Calculated properties

DD-RSH-CAM predicts that the Nb(B) defect in Al7BN8 [Cm, no. 8] (ordered alloy) (remark: a charge may not be stable; the carriers may be the host's own) has a lowest stable charge of -3 e.
r²SCAN with HSE06 band edges gives Rh substituting for Dy in dysprosium(III) oxide [Ia-3] (at the 8a Wyckoff position with 6 O nearest neighbours, average distance 2.28 Å) (remark: a charge may not be stable; a further charge may be stable) a lowest stable charge of -4 e.
r²SCAN with HSE06 band edges predicts that interstitial Ar in α-quartz GeO2 [P3121] (remark: the carriers may be the host's own; a lower state may be missing; a further charge may be stable) has a lowest stable charge of 0.00 e.
r²SCAN with HSE06 band edges predicts that the K(Y) defect in rhombohedral yttrium oxyfluoride (remark: a further charge may be stable) has a lowest stable charge of -2 e.
DD-RSH-CAM predicts that the Si(i) defect in ordered Sc0.125Al0.875N [Cm, no. 8] (ordered alloy) (remark: a lower state may be missing; this method missed its lab check) has a lowest stable charge of -2 e.
DD-RSH-CAM predicts that interstitial B in BiSbTe3 [P2/m] (an ordered alloy) (remark: a lower state may be missing; a further charge may be stable; this method missed its lab check) has a lowest stable charge of 0.00 e.
DD-RSH-CAM predicts that the Rh(Zr) defect in zircon-type ZrSiO4 (remark: the carriers may be the host's own; a charge may not be stable; a further charge may be stable) has a lowest stable charge of -3 e.
DD-RSH-CAM predicts that the Zr(In) defect in ordered In0.25Al0.75As [P-43m, no. 215] (ordered alloy) (remark: a lower state may be missing; a charge may not be stable; a further charge may be stable; this method missed its lab check) has a lowest stable charge of -1 e.
DFT-HSE06 gives the Fe(i) defect in rutile magnesium fluoride [P4_2/mnm, no. 136] (remark: a lower state may be missing; the guest may have taken a host atom's site; this method missed its lab check) a lowest stable charge of -1 e.
DFT-HSE06 gives Se on F's site in CaF2 [Fm-3m] (remark: a further charge may be stable; not checked against measurements) a lowest stable charge of -1 e.
DD-RSH-CAM predicts that the Ru(Sc) defect in cubic scandium(III) oxide (8a site, CN = 6 (O), d_avg = 2.12 Å) (remark: a charge may not be stable; a further charge may be stable) has a lowest stable charge of -5 e.
DD-RSH-CAM predicts that the Cr(i) defect in ordered Hf0.5Zr0.5O2 [P-1, no. 2] (ordered alloy) (remark: a lower state may be missing; a charge may not be stable; the carriers may be the host's own; a further charge may be stable; this method missed its lab check) has a lowest stable charge of -3 e.
DD-RSH-CAM gives the Mo(i) defect in rhombohedral perovskite lanthanum aluminum oxide (remark: a lower state may be missing; a charge may not be stable; this method missed its lab check) a lowest stable charge of -2 e.
DFT-HSE06 gives the Ti(i) defect in ordered Mg0.75Cd0.25Te [P-43m, no. 215] (ordered alloy) (remark: a lower state may be missing; a further charge may be stable; this method missed its lab check) a lowest stable charge of 0.00 e.
DFT-HSE06 predicts that the Cr(Ga) defect in ordered Ga0.5Al0.5Sb [P-4m2, no. 115] (ordered alloy) (remark: a charge may not be stable; this method missed its lab check) has a lowest stable charge of -2 e.
r²SCAN with HSE06 band edges predicts that Nb on Al's site in luzonite Ga3AlAs4 [P-43m] (an ordered alloy) has a lowest stable charge of 0.00 e.
DD-RSH-CAM gives the Nb(Pb) defect in rock-salt lead(II) selenide (remark: a further charge may be stable; this method missed its lab check) a lowest stable charge of 0.00 e.
DD-RSH-CAM predicts that Rh on Y's site in YAl3N4 [Cm] (an ordered alloy) (remark: a charge may not be stable) has a lowest stable charge of -2 e.
r²SCAN+rVV10 with HSE06 band edges gives the Nb(Al) defect in B3 aluminum antimonide (remark: a charge may not be stable; a further charge may be stable) a lowest stable charge of -2 e.
DD-RSH-CAM gives Nb on Zr's site in ZrO2 [Pca21] (remark: the carriers may be the host's own; a charge may not be stable; a further charge may be stable; this method missed its lab check) a lowest stable charge of -5 e.
DD-RSH-CAM predicts that the Pd(Ti) defect in anatase titania [I4_1/amd, no. 141] (remark: a further charge may be stable) has a lowest stable charge of -3 e.
DFT-HSE06 gives the Na(Al) defect in ordered In0.5Al0.5P [P-4m2, no. 115] (remark: a further charge may be stable) a lowest stable charge of -2 e.
DD-RSH-CAM gives W on Al's site in Al8SbAs7 [F-43m] (an ordered alloy, on the 16e site with 3 As + 1 Sb neighbours at a mean 2.49 Å) (remark: a charge may not be stable) a lowest stable charge of -1 e.
DFT-HSE06 gives the Cr(i) defect in ordered PbZr0.5Ti0.5O3 [R3m, no. 160] (remark: a lower state may be missing; a further charge may be stable; this method missed its lab check) a lowest stable charge of 0.00 e.